Computed values

Within DFT (r2SCAN), the 96 O atoms in InGaZnO4 in the amorphous phase (defect-free, quenched sample 4) (remark: not checked against measurements; a learned potential made the glass) is found to have an average initial-state O 1s binding energy shift of the 13 atoms coordinated by 1 In, 1 Ga and 1 Zn relative to the overall O average of -0.11 eV and an average initial-state O 1s binding energy shift of the 6 atoms coordinated by 1 In, 1 Ga and 2 Zn relative to the overall O average of 0.58 eV.